First-principles data

| Formula | Space group | Case | Functional | Mn displacement from the ideal lattice site [Å] |
|---|---|---|---|---|
| bixbyite In2O3 | Ia-3 | Mn on In's site, C2-symmetric In site, charge +1, 3 unpaired electrons | r²SCAN | 0.04 |